Simulation summary

formula & space group & system & theory & result \\
\hline
Ti3MnB4 & Pmmm & - & r2SCAN+DMFT at 600 K with a fixed double counting & resistivity change with the assumed scattering rate scaled by 0.1 86 % \\
alpha-Sr$_2$VO$_4$ & - & u: 8.0, double counting: following, bands: r2scan, kelvin: 600 & r2SCAN+DMFT at 600 K with U = 8 eV & resistivity change with the assumed scattering rate scaled by 0.1 45 %; electronic thermal conductivity κ$_e$ in the paramagnetic state at 600 K from DMFT 3.5 W/(m·K) \\
Fe$_2$VSi & Fm$\bar{3}$m & - & r2SCAN+DMFT at 600 K with a fixed double counting & resistivity change with the assumed scattering rate scaled by 0.1 53 % \\
MnGe & P2$_1$3 & - & r2SCAN+DMFT at 600 K with a fixed double counting & resistivity change with the assumed scattering rate scaled by 0.1 1 %; DMFT power factor in the paramagnetic state at 600 K 0.0 μW/(cm K²); electronic thermal conductivity at 600 K from DMFT 6.42 W/(m·K) \\
Co$_4$GeB & Pnma & - & r2SCAN+DMFT at 600 K with a fixed double counting & resistivity change with the assumed scattering rate scaled by 0.1 36 %; electronic thermal conductivity κ$_e$ in the paramagnetic state at 600 K from DMFT 18.2 W/(m·K) \\
Co$_2$FeGa & Fm$\bar{3}$m & double counting: fixed, bands: r2scan, kelvin: 600 & r2SCAN+DMFT at 600 K with a fixed double counting & resistivity change with the assumed scattering rate scaled by 0.1 8 %; DMFT power factor in the paramagnetic state at 600 K 1.6 μW/(cm K²); electronic thermal conductivity κ$_e$ in the paramagnetic state at 600 K from DMFT 9.0 W/(m·K) \\
Co$_{13}$Ir$_2$ & P$\bar{1}$ & - & r2SCAN+DMFT at 600 K with a fixed double counting & resistivity change with the assumed scattering rate scaled by 0.1 44 %; electronic thermal conductivity κ$_e$ in the paramagnetic state at 600 K from DMFT 49.1 W/(m·K) \\
Fe$_8$Co$_2$Ga & C2/m & - & r2SCAN+DMFT at 600 K with a fixed double counting & resistivity change with the assumed scattering rate scaled by 0.1 5 %; DMFT power factor in the paramagnetic state at 600 K 0.0 μW/(cm K²); electronic thermal conductivity κ$_e$ in the paramagnetic state at 600 K from DMFT 14.6 W/(m·K) \\
Fe9Co7 & Pm-3m & - & r2SCAN+DMFT at 600 K with a fixed double counting & resistivity change with the assumed scattering rate scaled by 0.1 9 %; DMFT power factor in the paramagnetic state at 600 K 0.0 μW/(cm K²); electronic thermal conductivity κ$_e$ in the paramagnetic state at 600 K from DMFT 18.7 W/(m·K) \\
MnCo6Al5 & Cmmm & - & r2SCAN+DMFT at 600 K with a fixed double counting & resistivity change with the assumed scattering rate scaled by 0.1 42 %; electronic thermal conductivity κ$_e$ in the paramagnetic state at 600 K from DMFT 10.3 W/(m·K) \\
Fe$_3$Ga$_2$ & R$\bar{3}$m & - & r2SCAN+DMFT at 600 K with a fixed double counting & resistivity change with the assumed scattering rate scaled by 0.1 3 %; electronic thermal conductivity at 600 K from DMFT 8.8 W/(m·K) \\
Mn$_3$Fe & Immm & double counting: fixed, bands: r2scan, kelvin: 600 & r2SCAN+DMFT at 600 K with a fixed double counting & resistivity change with the assumed scattering rate scaled by 0.1 11 %; DMFT power factor in the paramagnetic state at 600 K 0.0 μW/(cm K²); electronic thermal conductivity κ$_e$ in the paramagnetic state at 600 K from DMFT 19.4 W/(m·K) \\
Co$_3$Ni$_{13}$ & Amm2 & - & r2SCAN+DMFT at 600 K with a fixed double counting & resistivity change with the assumed scattering rate scaled by 0.1 25 %; DMFT power factor in the paramagnetic state at 600 K 0.1 μW/(cm K²); electronic thermal conductivity κ$_e$ in the paramagnetic state at 600 K from DMFT 38.1 W/(m·K) \\
Fe$_4$CoSi & P4/mmm & - & r2SCAN+DMFT at 600 K with a fixed double counting & resistivity change with the assumed scattering rate scaled by 0.1 8 %; DMFT power factor in the paramagnetic state at 600 K 0.3 μW/(cm K²); electronic thermal conductivity κ$_e$ in the paramagnetic state at 600 K from DMFT 11.8 W/(m·K) \\
CrPtAl & P6$_3$/mmc & - & r2SCAN+DMFT at 600 K with a fixed double counting & resistivity change with the assumed scattering rate scaled by 0.1 9 %; DMFT power factor in the paramagnetic state at 600 K 0.0 μW/(cm K²); electronic thermal conductivity κ$_e$ in the paramagnetic state at 600 K from DMFT 13.7 W/(m·K) \\
MnFe$_7$ & Pmmm & - & r2SCAN+DMFT at 600 K with a fixed double counting & resistivity change with the assumed scattering rate scaled by 0.1 9 %; DMFT power factor in the paramagnetic state at 600 K 0.0 μW/(cm K²); electronic thermal conductivity κ$_e$ in the paramagnetic state at 600 K from DMFT 18.1 W/(m·K) \\